First-principles data

Q: What does r²SCAN give for Ba2YReO6 (space group Fm-3m, No. 225)?
A: The shear modulus G is 68.1 GPa, the E is 178 GPa, the Poisson ratio is 0.31, the theoretical density is 7.28 g/cm³, the bulk modulus (K) is 154 GPa and the universal anisotropy index A^U is 0.08.

Task: estimate the r²SCAN result for LaNi2Al (space group Pmmn, No. 59).
Answer: 3p-projected electron count per Al site in the occupied bands 2.4 and mean energy of the filled aluminum 3p states measured from the Fermi level -2.79 eV

Task: estimate the r²SCAN+rVV10 result for Y3MgIn4Te8 (space group R-3m, No. 166).
Answer: volume-normalised absorption cross-section of a small spherical particle in water over 400–700 nm 4.7 μm²/μm³ and volume-normalised absorption cross-section of a small spherical particle in water over 700–1350 nm 1.8 μm²/μm³

Q: What does r²SCAN give for Sc2HfCu3 (space group Cmmm, No. 65)?
A: The heat of formation is -0.20 eV per atom.

Task: estimate the r²SCAN result for Li4RuTcO6 (space group C2, No. 5).
Answer: closest Tc–O contact distance 1.98 Å, closest Li–O contact distance 2.00 Å and closest Ru–O contact distance 2.00 Å

Q: What does r²SCAN give for ordered Mg0.5Cd0.5S (space group Cm, No. 8)?
A: The shear modulus G is 19.0 GPa, the E is 51.5 GPa, the Poisson ratio is 0.36, the theoretical density is 3.48 g/cm³, the bulk modulus (K) is 59.9 GPa and the universal anisotropy index A^U is 1.3.

Task: estimate the r²SCAN result for CuGe3P4 (space group Pmn21, No. 31).
Answer: hyperbolic window width 1.12 eV and average interband dielectric loss factor ε″ over the 800–2500 nm band 5.2

Task: estimate the r²SCAN result for La2EuPt3Pb3 (space group Amm2, No. 38).
Answer: 5d-projected local density of states at the Fermi level per eV per lanthanum atom 0.35, 4f-projected local density of states at the Fermi level per eV per lanthanum atom 0.050, 5d-projected local density of states at the Fermi level per eV per europium atom 0.25, 4f-projected local density of states at the Fermi level per eV per europium atom 1.68, 5d-projected local density of states at the Fermi level per eV per platinum atom 0.14 and 6s-projected local density of states at the Fermi level per eV per lead atom 0.020

Task: estimate the r²SCAN+U result for CsK2PuO5 (space group Immm).
Answer: heat of formation -2.25 eV per atom

Q: What does r²SCAN give for Ba2Sr3Ga5Sn (space group P-6m2, No. 187)?
A: The electronic density of states at the Fermi level N(E_F) is 0.20 per eV per atom.

Task: estimate the HSE result for SrSAt (space group C2/m, No. 12).
Answer: calculated electronic band gap 3.42 eV

Task: estimate the r²SCAN shifted to the HSE06 gap result for low kalsilite (KAlSiO4).
Answer: direct absorption edge (α = 1 μm⁻¹) 7.83 eV, calculated onset energy in excess of the band gap E_g 1.48 eV, direct absorption edge (α = 10 μm⁻¹) 8.26 eV, optical absorption coefficient for vertical transitions at a wavelength of 589 nm 0.00 per μm and ideal solar cell efficiency for a 0.5 μm thick absorber with direct absorption only 0.0 %

Q: What does r²SCAN give for Ca2ZrTaN4 (space group P2/m, No. 10)?
A: The lightness in the CIE L*a*b* color space is 47, the a* (CIELAB colour) is -3, the b* (CIELAB color) is -20 and the metric chroma C*_ab is 20.

Q: What does r²SCAN give for Cr6NiIr5 (space group Immm, No. 71)?
A: The plasma energy ħω_p is 3.71 eV, the root-mean-square Fermi velocity is 2.42 ×10⁵ m/s, the ρλ is 9.72 ×10⁻¹⁶ Ω m², the minimum plasma frequency is 3.18 eV, the max. plasma freq. is 4.27 eV and the ρλ along the most favorable axis is 7.48 ×10⁻¹⁶ Ω m².

Q: What does r²SCAN give for Sc3Hf2TaN6 (space group C2/m)?
A: The ε″ (interband, 3 eV) is 1.7 and the ε″ (interband, 5 eV) is 4.7.

Q: What does HSE give for K3SrCd2Cl9 (space group P-3m1, No. 164)?
A: The calculated electronic band gap is 4.63 eV.

Task: estimate the r²SCAN result for MgCrTeO6 (space group P-31c, No. 163).
Answer: main component V_zz of the EFG tensor at Mg 0.56 ×10²¹ V/m², quadrupole asymmetry parameter for magnesium 0.00, Mg quadrupolar coupling magnitude 2.70 MHz, highest NQR transition frequency for Mg 0.809 MHz, main component V_zz of the EFG tensor at Cr 3.82 ×10²¹ V/m² and quadrupole asymmetry parameter for chromium 0.00

Q: What does r²SCAN give for YNiSb2 (space group P4/nmm, No. 129)?
A: The V/N is 22.3 Å³ per atom.

Q: What does r²SCAN give for Ce2ZrS5 (space group Pnma, No. 62)?
A: The VB effective density of states at 300 K is 2.4e+20 cm⁻³, the E(VB) − E(VB−1) in the spin channel of the valence-band maximum is 0.00 eV and the E_VBM − E_VBM(opposite spin) is 0.88 eV.

Task: estimate the r²SCAN result for VW8 (space group I4/mmm).
Answer: 450 nm reflectance 52 %, 550 nm reflectance 54 %, 633 nm reflectance 59 % and 650 nm reflectance 59 %

Task: estimate the r²SCAN result for Sr2CaSn5 (space group Cmcm).
Answer: first-neighbor distance r(Sn–Sn) 2.99 Å, closest Ca–Sn contact distance 3.23 Å and closest Sr–Sn contact distance 3.40 Å

Q: What does r²SCAN + SOC give for KZnAsCl6 (space group P312)?
A: The electronic band gap at the r2SCAN+SOC level is 3.65 eV.

Task: estimate the HSE result for Rb2NaAmCl6 (space group C2/m).
Answer: calculated smallest direct band-gap energy E_g,dir 3.16 eV

Q: What does r²SCAN give for KYb3F10 (space group Fm-3m)?
A: The 3p-projected electron count per K site in the occupied bands is 6.0, the DOS-weighted average of E − E_VBM over occupied K 3p states is -10.57 eV, the 5d-projected electron count per Yb site in the occupied bands is 0.9, the DOS-weighted average of E − E_VBM over occupied Yb 5d states is -3.75 eV, the 4f-projected electron count per Yb site in the occupied bands is 13 and the DOS-weighted average of E − E_VBM over occupied Yb 4f states is -1.06 eV.